a free-standing (001) film of 10 cation layers cut from rutile (P42/mnm) GeO2 (2×2 cell, with 4 H2O taken up on each face per 78 Å² cell) was studied in LDA on r²SCAN+rVV10 geometries (remark: not checked against measurements), where its 0 K formation energy E_f relative to bulk rutile (P42/mnm) and H₂O(g) equals 106.5 meV per cation.